compound	space group	method	result
Sc2SbTe	P4/mmm, #123	HSE06	elastic constant C13 22.08 GPa; elastic constant C33 176.3 GPa; elastic constant C44 29.16 GPa; Poisson's ratio (Hill average) 0.252; longitudinal speed of sound in a polycrystal 4.798 km/s; transverse speed of sound in a polycrystal 2.762 km/s
SnCu2Ca	P4/mmm, #123	PBEsol	elastic constant C13 50.14 GPa; elastic constant C33 102.8 GPa; elastic constant C44 30.64 GPa; Drude plasma energy (mean over directions) 7.203 eV; Drude plasma energy (in the basal plane) 5.882 eV; Drude plasma energy (along c) 9.297 eV
PbCaSe2	R-3m, #166	PBEsol	elastic constant C13 40.13 GPa; elastic constant C33 83.84 GPa; elastic constant C44 43.86 GPa; Poisson's ratio (Hill average) 0.260; longitudinal speed of sound in a polycrystal 3.866 km/s; transverse speed of sound in a polycrystal 2.202 km/s
ZrLa2SrO6	R-3, #148	PBEsol	elastic constant C13 37.90 GPa; elastic constant C33 135.8 GPa; elastic constant C44 42.19 GPa; Poisson's ratio (Hill average) 0.272; longitudinal speed of sound in a polycrystal 5.305 km/s; transverse speed of sound in a polycrystal 2.968 km/s
SnBaN2	I-42d, #122	SOGGA	elastic constant C13 64.67 GPa; elastic constant C33 81.59 GPa; elastic constant C44 41.42 GPa; Poisson's ratio (Hill average) 0.333; longitudinal speed of sound in a polycrystal 4.481 km/s; transverse speed of sound in a polycrystal 2.241 km/s
Ru2YMg2	I4/mmm, #139	PBEsol	elastic constant C13 74.10 GPa; elastic constant C33 129.5 GPa; elastic constant C44 21.02 GPa; largest spin moment on one atom 0.377 μB; Poisson's ratio (Hill average) 0.428
Ag2SrSe2	P-3m1, #164	LDA	elastic constant C13 47.93 GPa; elastic constant C33 93.95 GPa; elastic constant C44 14.68 GPa; Poisson's ratio (Hill average) 0.365; longitudinal speed of sound in a polycrystal 3.700 km/s; transverse speed of sound in a polycrystal 1.705 km/s
Ag2AuCu	P4/mmm	PBEsol	elastic constant C13 130.2 GPa; elastic constant C33 157.1 GPa; elastic constant C44 56.73 GPa; Drude plasma energy (mean over directions) 8.506 eV; Drude plasma energy (in the basal plane) 8.585 eV; Drude plasma energy (along c) 8.346 eV
YEu4Ba	P4/mmm, #123	PBEsol	elastic constant C13 16.19 GPa; elastic constant C33 22.48 GPa; elastic constant C44 16.93 GPa; largest spin moment on one atom 7.276 μB; Poisson's ratio (Hill average) 0.270; longitudinal speed of sound in a polycrystal 2.208 km/s
AlNiPt2Co2	P4mm, #99	PBEsol	elastic constant C13 190.5 GPa; elastic constant C33 254.9 GPa; elastic constant C44 149.7 GPa; largest spin moment on one atom 1.874 μB; Poisson's ratio (Hill average) 0.301; longitudinal speed of sound in a polycrystal 5.214 km/s
MgHgZn2Se4	P3m1	PBEsol	elastic constant C13 37.71 GPa; elastic constant C33 102.6 GPa; elastic constant C44 14.62 GPa; Poisson's ratio (Hill average) 0.348; longitudinal speed of sound in a polycrystal 3.778 km/s; transverse speed of sound in a polycrystal 1.823 km/s
AuRb2H	R-3m, #166	WC	elastic constant C13 11.64 GPa; elastic constant C33 27.00 GPa; elastic constant C44 11.69 GPa; Poisson's ratio (Hill average) 0.338; longitudinal speed of sound in a polycrystal 2.045 km/s; transverse speed of sound in a polycrystal 1.012 km/s
PtHf2S4Se2	P3m1, #156	rVV10	elastic constant C13 15.40 GPa; elastic constant C33 40.31 GPa; elastic constant C44 11.90 GPa; Poisson's ratio (Hill average) 0.243
TiSi3C4	P3m1	GFN1-xTB (tight binding)	elastic constant C13 97.51 GPa; elastic constant C33 337.0 GPa; elastic constant C44 61.67 GPa; Poisson's ratio (Hill average) 0.292; longitudinal speed of sound in a polycrystal 9.698 km/s; transverse speed of sound in a polycrystal 5.256 km/s
Zn2K2PAs	P-6m2, #187	PBEsol	elastic constant C13 10.20 GPa; elastic constant C33 47.05 GPa; elastic constant C44 16.59 GPa; Poisson's ratio (Hill average) 0.216; longitudinal speed of sound in a polycrystal 4.593 km/s; transverse speed of sound in a polycrystal 2.766 km/s
ScCaSe2	P4/mmm, #123	PBEsol	elastic constant C13 17.49 GPa; elastic constant C33 169.1 GPa; elastic constant C44 32.19 GPa; Poisson's ratio (Hill average) 0.234; longitudinal speed of sound in a polycrystal 5.296 km/s; transverse speed of sound in a polycrystal 3.121 km/s